DFT results

Within DFT (r2SCAN), tetragonal perovskite strontium hafnium oxide ((110) biaxial strain, ε = +1.5%) is found to have a strain energy E_s of 7.380 meV atom⁻¹ and an average in-plane stress (tensile positive) of 5.610 GPa.